optB88-vdW//rev-vdW-DF2 run on NH3 adsorbed on Mo(111) (remark: the same calculation in rev-vdW-DF2 missed its lab check) finished: adsorption energy E_ads (negative = bound) = -1.09 eV
HSE06 on r²SCAN geometries run on low-density amorphous InGaZnO4 (5.53 g/cm³), O atom (bonded to 2 Ga and 1 Zn at 1.86 to 1.96 Å), pristine structure from quench run 6 (remark: such values missed their lab check; a learned potential made the glass) finished: C_Q (e²qQ/h) of ¹⁷O = 6.37 MHz
TASK on r²SCAN geometries run on 4H-SiC (P63mc) with In on 2.78% of the C sites (1.3×10²¹ cm⁻³), periodic array of neutral dopants, site beside 4 Si (hexagonal), at the undoped r2SCAN lattice, site symmetry 3m, no spin-orbit coupling (remark: not checked against measurements; another form is close in energy, and other methods may prefer it; one dopant per cell can't show mixed charge states) finished: host-band free-carrier count per dopant = 0.00
rev-vdW-DF2//r²SCAN+rVV10 run on pristine Ru(0001) surface, etch step HBr(g) → Br (on 3 Ru) + H (on 3 Ru) (HBr breaking its H-Br bond), 1.01 nm² slab cell (remark: not checked against measurements) finished: E(product) − E(separated reactants) = -2.57 eV